Calculated properties

Calculations on ScPd2Sb in Fm-3m with r2SCAN+rVV10 yield a volumetric mass density of 9.01 g/cm³, a decomposition energy (negative if stable) of 89 meV/atom, a cohesive energy (E_coh) of 4.84 eV atom⁻¹ and a density of states at the Fermi level of 0.32 per eV per atom.

With r²SCAN, we obtain for quadruple perovskite PbHg3Ti4O12 in Im-3 a ΔE_f of -2.2 eV atom⁻¹.

With r²SCAN, we obtain for the (21-30) surface of Hf2IrAl3 in P63/mmc a γ_surf of 2.0 J/m2.

With r2SCAN+rVV10, we obtain for Bi3 Sb6 Sn1 in R3m a magnetic moment per atom of 0.0 μ_B/atom.

With r²SCAN, we obtain for Cu2 Nb2 O12 Ti3 in P-1 a high-frequency dielectric constant ε_∞ (r2SCAN) of 5.70.

Calculations on Pa3 Rh1 Sn3 Tc2 in C2/m with r²SCAN yield a compression modulus of 90 GPa.

Calculations on TiNbO4 in I41md with HSE06, on the structure from r2SCAN+U, of the electrons alone, at long wavelengths yield a refractive index n (HSE06) of 2.415 and a birefringence at the HSE06 level of 0.308.

Calculations on B3 Gd1 O6 in P-1 with HSE yield a clamped-ion dielectric permittivity ε(∞) of 2.72, a lowest zone-centre optical mode frequency of 71 1/cm and a highest phonon frequency at Γ with the non-analytical term correction of 1591 1/cm.